formula, space group, functional, E_f [eV atom⁻¹]
SrMgGaGe2, I-4m2, r2SCAN, -0.4